Within DD-PBE0, F on O's site in amorphous In-Ga-Zn oxide (In:Ga:Zn = 1:4:1) (at an O site originally bonded to Zn at 1.96 Å, Zn at 1.98 Å, Ga at 2.02 Å, In at 2.17 Å) (remark: a learned potential made the glass; not checked against measurements; one site in one model) is found to have a reaction energy for filling the oxygen vacancy with ½F₂ (charge state 0 → +1, Fermi level at the CBM, negative if favorable) of -4.01 eV and a reaction energy for filling the oxygen vacancy with ½F₂ (charge state +2 → +1, Fermi level at the CBM, negative if favorable) of -5.33 eV.

Within ωB97X-D3(BJ), gaseous W(NMe2)⁺ (quintet, cation of: (dimethylamido)tungsten) is found to have a Hirshfeld charge on W of 0.74 e, a sum of Hirshfeld atomic charges in the dimethylamido ligand of 0.26 e, a Hirshfeld Nα − Nβ for the W atom of 4.00 and a Hirshfeld spin population on the dimethylamido ligand of 0.00.

Within B2GP-PLYP-D3(BJ)//ωB97X-D3(BJ), the gas-phase dissociative electron attachment e⁻ + SbH2Et → SbHEt⁻ + H (remark: not checked against measurements) is found to have a thermodynamic energy threshold E_thr at 0 K of 1.65 eV.

an O_3≡Si• defect near the SiO₂/Si(001) interface (model 2) (2.6 Å into the amorphous SiO2 from interface 1, total charge 0, reaction: among the atoms of Si• + HCl, a step that breaks H-Cl and Si-H and forms Si-H and Si-Cl) was studied in RPBE (remark: one path at one site in one model; a more direct path may be much lower; not checked against measurements), where its activation energy of the forward reaction equals 1.45 eV and its activation energy for the reverse reaction, Ea,r equals 0.48 eV.

HfCl4 adsorbed on fluorinated wurtzite ZnO(0001), with 5.6 bridging F per nm² (coverage 0.92 per nm², intact) was studied in r²SCAN+rVV10 (remark: not checked against measurements; the slab has an unscreened polarization field; a bond of the surface opens), where its E_ads (negative for stable adsorption) equals -2.99 eV.

Within DFT (r2SCAN), an O atom (bonded to 2 Ga and 1 Zn; 3.34 Å from the defect) at an O vacancy (charge +2; the missing O was bonded to 1 In, 2 Ga and 1 Zn; nearest metals In at 2.4 Å, Ga at 2.5 Å, Zn at 2.5 Å, Ga at 2.7 Å and Ga at 3.3 Å) in low-density a-InGaZnO₄ model with ρ = 5.53 g·cm⁻³ (remark: not checked against measurements; a learned potential made the glass; without the cell's charged background, about 0.2 eV higher per unit of positive charge; with the core hole its sign may differ) is found to have a ΔEB(O 1s, initial state) with respect to the pristine-film O average of 0.02 eV and an initial-state O 1s core-level shift (CLS) from the same atom's binding energy in the pristine structure of -0.07 eV.

Within ωB97X-D3(BJ), the transition state of the gas-phase abstraction Pt(MeCp)(CH3)3 + NH2 → Pt(MeCp)(CH2)(CH3)2 + NH3 (doublet reaction channel) is found to have a bond-breaking C···H distance of 1.28 angstrom, a bond order (Mayer) of the C–H bond undergoing cleavage of 0.62, a d(N–H) of the forming bond of 1.33 angstrom and a Mayer bond order of the incipient N···H bond of 0.46.

the gas-phase reaction CoCl2(tmeda) → CoCl2 + tmeda (tmeda: tetramethylethylenediamine) was studied in CCSD(T)//PBE0-D3(BJ) (remark: not checked against measurements), where its bond dissociation enthalpy, ΔH_298 equals 244.2 kJ mol⁻¹.

Within r²SCAN + transition-state theory with a kT/h prefactor, O-vacancy defect near the interface of an amorphous Al₂O₃ film on amorphous In₃GaZn₂O₈ (1.4 Å into the amorphous Al2O3 from interface 2, total charge +1, reaction: H in the O vacancy → the vacancy + H on a nearby anion) (remark: one path at one site in one model; not checked against measurements) is found to have a log10 of the forward rate constant (s⁻¹) from the ZPE-corrected barrier at 125 °C of -12.0 and a log10 of the forward rate constant (s⁻¹) from the ZPE-corrected barrier at 400 °C of -1.6.

A gold substitutional on hafnium in monoclinic HfO₂ [#14] (lowest-energy configuration for each charge state) was studied in DFT (r2SCAN) (remark: not checked against measurements), where its (-1/+1) transition level above the valence band equals 0.82 eV, its pressure derivative of the (+1/-1) level position above the valence-band maximum equals 12 meV/GPa and its d(EC − ET)/dp, +1/-1 level equals -6 meV/GPa.

CH₃CCH* → CH₂CCH* + H* on the Si-terminated TaSi₂(101̄2) surface was studied in rev-vdW-DF2 (remark: not checked against measurements; the surface itself rearranges), where its ΔrE for separately adsorbed species equals 0.14 eV.

Within optB88-vdW//r²SCAN+rVV10, the reaction O-H* + MoOF4 → O-MoOF3* + HF at a full inhibitor layer of aniline (bound by aniline + OH* → C6H6N* + H2O; 4.5 per nm²) on amorphous Al₂O₃ with 7.2×10¹⁴ OH/cm² (slab cell with a surface area of 1.11 nm²) (remark: not checked against measurements; includes a rearrangement of the surface; one patch of a glass that a learned potential made; other bonds change too; the slab has a lower form) is found to have a ΔE, separated reactants → separated products of -0.17 eV.

Within HSE06-D3(BJ)//r²SCAN+rVV10, the reaction Mo(NMe2)4 → Mo(NMe2)3* + NMe2* (with one of the surface's OH2 pulled off it and onto the Mo in the product's settled form; Mo(NMe2)4 = tetrakis(dimethylamido)molybdenum) on amorphous Ta₂O₅ with 4.7×10¹⁴ OH/cm² (slab cell with a surface area of 1.27 nm²) (remark: not checked against measurements; one patch of a glass that a learned potential made; the slab has a lower form) is found to have a reaction energy from the separated reactants to the adsorbed products, with the surface annealed of -1.58 eV.

Within ωB97M-V/SMD//B3LYP-D4 with no outer waters, Pd(C₂H₃N₃)(OH)(H₂O)₂⁺ (aq) (square planar, singlet, ligand bound by 1 ring N, protonated at ring N; ligand, in any protonation state: 1,2,4-triazole) is found to have an E_HOMO of -9.923 eV, an energy of the lowest unoccupied molecular orbital (which may be diffuse) of 0.158 eV, a continuum solvation energy of -299.3 kJ mol⁻¹ and an electric dipole moment μ (centre-of-mass origin) of 8.24 D.

Within transition-state theory on rev-vdW-DF2//r²SCAN+rVV10, the reaction N-H* + WOCl4 → N-WCl4(OH)* on a-Si₃N₄ surface bearing 4.3 NH₂ groups and 4.3 NH groups per nm² (surface cell area 1.16 nm², p = 10 Pa) (remark: this method missed its lab check on sticking probabilities; includes a surface proton's move; its edge-sharing tetrahedra may be unusually reactive; one patch of a glass that a learned potential made; other bonds change too; the product can fall back, so it assumes a further step that takes 1 s; the slab has a lower form) is found to have a log10 of the net turnover frequency in s⁻¹ at 150 °C, neglecting competing reactions of -4.7, a log10 of the net turnover frequency in s⁻¹ at 250 °C, neglecting competing reactions of -3.8, a log10 of the net turnover frequency in s⁻¹ at 350 °C, neglecting competing reactions of -3.9 and a log10 of the net turnover frequency in s⁻¹ at 450 °C, neglecting competing reactions of -5.3.

Within harmonic transition-state theory on optB88-vdW//rev-vdW-DF2, NH₂* → NH* + H* over Mo(110) with a NH precoverage of 7.1 per nm² (lateral cell area: 1.12 nm²) (remark: the same calculation in rev-vdW-DF2 missed its lab check on clean surfaces' barriers; the layer rearranges into a higher form than its reference, and a lower one may exist; the layer has a lower arrangement that the search missed; the barrier may be too high, as the path starts above the reactants' lowest state; the layer rearranges into a lower form than its reference; the search may have missed a lower arrangement of the layer) is found to have a log10(k_rev/s⁻¹) at 300 °C, per site at unit coverages of 2.9.